- hexagonal ZrO: r²SCAN ρ 6.92 g/cm3, energy above the lowest-energy combination of other phases -42 meV/atom, atomization energy per atom 7.17 eV atom⁻¹, density of states at the Fermi level 0.02 per eV per atom
- CaCd(O2)2 in P21/c: HSE computed band-gap energy 4.0 eV
- tetragonal Ge2 Hf1 Li2 in I4/mmm, no. 139: GGA-PBEsol cell volume per atom 16 A^3/atom
- tolovkite (IrSbS) in P213, start: r²SCAN: G0W0 from r²SCAN smallest direct quasiparticle gap from G0W0 on top of r2SCAN 2.18 eV, Eg,dir − Eg (G0W0 on r2SCAN) 0.17 eV
- orthorhombic Ca1 Gd2 S6 Th1 in Pmn2_1, no. 31: r²SCAN (remark: the magnetic order is undecided) net spin moment 0.0 μB per atom
- monoclinic Br1 Ge1 H2 Si4 in C2/m, no. 12: r²SCAN+rVV10 ρ 2.75 g/cm3, energy above the lowest-energy combination of other phases 57 meV/atom, atomization energy per atom 3.78 eV atom⁻¹
- monoclinic La1 O4 Ta1 in P2_1, no. 4: r²SCAN ρ 7.75 g/cm3, energy above the lowest-energy combination of other phases -53 meV/atom, atomization energy per atom 7.39 eV atom⁻¹
- Co3Ir5 in C2/c: r²SCAN modulus of rigidity 137 GPa, Young's modulus 356 GPa
- Zn20Al19Sb3As20S18 in Cm, (110) surface: r²SCAN surface energy γ 0.8 J m⁻²
- orthorhombic C2 Li2 in Immm, no. 71: r²SCAN modulus of rigidity 30 GPa, Young's modulus 74 GPa
- MgIn2SiAs4 in I-42m: r²SCAN computed minimum direct band gap 1.14 eV
- K2Ag8MnAl5F28 in P2/m: r²SCAN+rVV10 modulus of rigidity 23 GPa, Young's modulus 60 GPa